DFT results

Formula & Case & Method & Remark & ¹⁷O C_Q [MHz] \\
\hline
a-InGaZnO4 obtained at a quenching rate of 270 K ps⁻¹ & O atom (bonded to 1 In, 2 Ga and 1 Zn; to 2 In and 1 Ga without the defect; 2.57 Å from the defect) at an O vacancy holding one H (charge -1; as H on metal; the missing O was bonded to 2 In and 1 Ga; nearest metals Zn at 1.5 Å, In at 1.9 Å, Zn at 2.1 Å, Zn at 2.6 Å and Ga at 3.0 Å) & LAK on r2SCAN geometries & such values missed their lab check; a learned potential made the glass; metals trap two of the electrons, and in HSE06 such forms are almost never as stable as charge +1; includes a lasting rearrangement of the glass & -1.65 \\